Simulation summary

| compound | symmetry | method | result | measured |
|---|---|---|---|---|
| hexagonal zinc telluride | P6₃mc, No. 186 | r²SCAN+rVV10 and r²SCAN | wavenumber of the most intense infrared band 182 cm^-1; maximum IR mode intensity 165 km/mol; summed IR intensity ΣI_IR 258 km/mol; largest ωLO among the polar modes 209 cm^-1 | ZnTe (zincblende, F-43m): zone-centre LO phonon 208 cm⁻¹ |
| BaPr₂NiO₅ | Immm, No. 71 | r²SCAN+U | axial strain εa (%) at a volume strain of 1% 0.30; Δb/b (%) per 1% ΔV/V 0.38; Δc/c (%) per 1% ΔV/V 0.32 | - |